First-principles data

1. clean (100) surface of TiN, surface Ti atom (bonded to 5 N, and to S of the adsorbate; 0.4 Å above the adsorbate-free surface's top heavy atom) beside adsorbed atomic S, coverage 0.86 per nm²: RPBE ΔSCF on r2SCAN+rVV10 geometries (remark: its lab check passed, but had no case like this; a bond of the surface opens) Ti 2p3/2 relative binding energy (substrate line set to zero) 0.36 eV